{"formula": "Mn on Mo sites at the (211) twin boundary in C11b MoSi₂", "case": "one solute atom per 0.85 nm²", "xc": "RPBE", "remark": "not checked against measurements", "solute segregation energy to the energetically preferred site from a substitutional site in bulk MoSi₂ (negative if bound) [eV]": -0.44}
{"formula": "reaction Ru(dmbd)(CO)3* → Ru(CH3C(CH)C(CH2)CH3)(CO)3* + H* on Ru(10-15) precovered with 1.2 dmbd per nm²", "case": "1.69 nm² cell, dmbd: 2,3-dimethylbutadiene", "xc": "harmonic transition-state theory on optB88-vdW//rev-vdW-DF2", "remark": "the same calculation in rev-vdW-DF2 missed its lab check on clean surfaces' barriers; an adsorbed state may be short-lived; may be too fast, as any rise to the separated fragments isn't counted", "log10 of the forward rate constant in s⁻¹ at 200 °C": 3.9, "log10 of the forward rate constant in s⁻¹ at 300 °C": 5.2, "log10 of the forward rate constant in s⁻¹ at 400 °C": 6.1}
{"formula": "hydroxylated hexagonal La₂O₃(0001) surface at a coverage of 10.0 OH nm⁻²", "case": "N atom (in C9H24HfN3; bonded to 2 C and Hf; accepting an H bond from O; one of 3 alike) of the adsorbed product of the step O-H* + Hf(NEtMe)4 → O-Hf(NEtMe)3* + HNEtMe, coverage 0.83 per nm²", "xc": "HSE06 ΔSCF on r2SCAN+rVV10 geometries", "remark": "its lab check passed, but had no case like this; one of several forms of this termination; the surface is metastable, as it has a lower form; the product may have lower forms; a little less sure, as it converged slowly", "BE(N 1s) relative to E_vac of the surface prior to adsorption (single-line experimental calibration) [eV]": 401.29}
{"formula": "bare Rh(111)", "case": "ordered monolayer of the thiol C11H25NS (R-SH → RS* + ½ H2, R = 11-aminoundecyl), 4.02 molecules per nm², 1 per cell", "xc": "optB88-vdW on rev-vdW-DF2 geometries", "remark": "not checked against measurements", "average reaction energy per adsorbate (uncoated surface and gas as reference, negative = favourable) [eV]": -3.31}
{"formula": "pre-reaction complex of the gas-phase protolysis RhCl(PF₃)₂ + H₂O₂ → Rh(OOH)(PF₃)₂ + HCl", "case": "singlet", "xc": "r2SCAN-D4//ωB97X-D3(BJ)", "remark": "not checked against measurements", "ΔH(298 K) relative to separated reactants [kJ mol⁻¹]": -104.0}
{"formula": "the intermediate in the aqueous cleavage of the Si-C bond of SiF3-CH3 (a cluster model of a low-k organosilicate) by water", "case": "1 further explicit water, in pure water, associative path; at this point: adduct", "xc": "B3LYP-D4/C-PCM", "Si-O bond length (entering group) [Å]": 2.027, "angle between the newly bound group and the leaving group at the reaction center [°]": 87}
{"formula": "adsorbate-free zinc-blende ZnS(110) surface", "case": "etch step Br2(g) → Br (on 1 S) + Br (on 2 Zn) (Br2 breaking its Br-Br bond), 1.22 nm² cell", "xc": "RPBE//r2SCAN+rVV10", "remark": "not checked against measurements; a lower path may exist", "ΔE‡ relative to the adsorbed state [eV]": 0.43, "relative energy of the transition state, with the separated reactants as zero [eV]": 0.39, "activation barrier in the reverse direction [eV]": 0.03}
{"formula": "Pd at the coincidence interface of Ru(0001) with bcc Ta(110)", "case": "one solute atom per 0.76 nm², matched at 6:5 surface cells, rotated by 19.5°, Ta strained by 0.2% and -1.8%", "xc": "DFT-PBEsol", "remark": "the same calculation in r2SCAN missed its lab check; an idealized interface, with no sites tried inside the Ta; the conductor would break within itself first", "effect of solute on work of separation, per solute atom, Rice-Wang (positive = cohesion-enhancing, negative = embrittling), Ru-side fracture surface carrying the solute [eV]": -0.37}